Computed values

At the CCSD(T)//ωB97X-D3(BJ) level, the dissociation of WF4(OH) into WF3(OH) and F in the gas phase (remark: not checked against measurements) shows a bond dissociation energy at 0 K of 4.75 eV.
According to B2GP-PLYP-D3(BJ)//ωB97X-D3(BJ), the gas-phase dissociation Pt(NH2)(acac) → Pt(NH2) + acac (acac: acetylacetonato) (remark: not checked against measurements) has a bond dissociation energy at 0 K of 3.67 eV.
According to B2GP-PLYP-D3(BJ)//ωB97X-D3(BJ), dissociation of N,N'-dimethylacetamidinate from Mn(OH)(Me-amd) in the gas phase (Me-amd: N,N'-dimethylacetamidinato) (remark: not checked against measurements) has a bond dissociation energy at 0 K of 3.98 eV.
At the r2SCAN-D4//ωB97X-D3(BJ) level, the gas-phase dissociation TeCl(OtBu) → TeCl + OtBu (remark: not checked against measurements) shows a bond dissociation energy at 0 K of 2.18 eV.
At the r2SCAN-D4//ωB97X-D3(BJ) level, the gas-phase dissociation BMe2(CH2Ph) → BMe(CH2Ph) + CH3 (remark: not checked against measurements) shows a bond dissociation energy at 0 K of 4.09 eV.
According to ωB97M-V//ωB97X-D3(BJ), La(NCO)3 → La(NCO)2 + NCO (gas phase) (remark: not checked against measurements) has a bond dissociation energy at 0 K of 5.28 eV.
At the PBE0-D3(BJ)//ωB97X-D3(BJ) level, the gas-phase dissociation NbCl5(NMe3) → NbCl4(NMe3) + Cl (remark: not checked against measurements) shows a bond dissociation energy at 0 K of 2.72 eV.
At the B2GP-PLYP-D3(BJ)//ωB97X-D3(BJ) level, the gas-phase dissociation V(NtBu)Cl3 → VCl3 + NtBu (remark: not checked against measurements; the double hybrid and the other functionals disagree) shows a bond dissociation energy at 0 K of 5.24 eV.